{"formula": "CdO", "sg": "Fm-3m", "case": "interstitial sodium (Naᵢ)", "xc": "the study of a defect (r2SCAN, against HSE06's band edges)", "defect formation energy at mid-gap under the most favorable growth conditions [eV]": 1.96, "interstitial formation energy at mid-gap (elemental reference) [eV]": 1.09}
{"formula": "ordered CuGa₀.₅Al₀.₅S₂", "sg": "I-4", "case": "interstitial manganese (Mnᵢ)", "xc": "the study of a defect (r2SCAN, against HSE06's band edges)", "defect formation energy at mid-gap under the most favorable growth conditions [eV]": 2.82, "interstitial formation energy at mid-gap (elemental reference) [eV]": 1.83}
{"formula": "ordered Cu₂Hg₀.₆Zn₀.₄SnS₄", "sg": "C2", "case": "interstitial hydrogen (Hᵢ)", "xc": "the study of a defect (r2SCAN, against HSE06's band edges)", "defect formation energy at mid-gap under the most favorable growth conditions [eV]": 1.25}
{"formula": "LaP₇", "sg": "P2₁/c", "case": "manganese replacing phosphorus (Mn_P)", "xc": "the study of a defect (r2SCAN, against HSE06's band edges)", "defect formation energy at mid-gap under the most favorable growth conditions [eV]": 2.28}
{"formula": "4H-SiC", "case": "gallium replacing silicon (Ga_Si)", "xc": "the study of a defect (r2SCAN, against HSE06's band edges, with one trapped carrier's self-interaction removed)", "defect formation energy at mid-gap under the most favorable growth conditions [eV]": 1.18, "defect formation energy at mid-gap on the lowest-energy site under the most favorable growth conditions [eV]": 1.18}
{"formula": "Ba₂CaO₃", "sg": "P-3m1", "case": "interstitial aluminum (Alᵢ)", "xc": "the study of a defect (r2SCAN, against HSE06's band edges)", "defect formation energy at mid-gap under the most favorable growth conditions [eV]": -3.10, "interstitial formation energy at mid-gap (elemental reference) [eV]": -4.17}
{"formula": "ordered Ge₀.₅Si₀.₅O₂", "sg": "P3₁21", "case": "interstitial silver (Agᵢ)", "xc": "the study of a defect (r2SCAN, against HSE06's band edges)", "defect formation energy at mid-gap under the most favorable growth conditions [eV]": 1.80, "interstitial formation energy at mid-gap (elemental reference) [eV]": 1.80}
{"formula": "β-Ga2Se3", "sg": "Cc", "case": "Zn on Ga's site", "xc": "the study of a defect (r2SCAN, against HSE06's band edges, with one trapped carrier's self-interaction removed)", "defect formation energy at mid-gap under the most favorable growth conditions [eV]": 0.26, "defect formation energy at mid-gap on the lowest-energy site under the most favorable growth conditions [eV]": 0.26}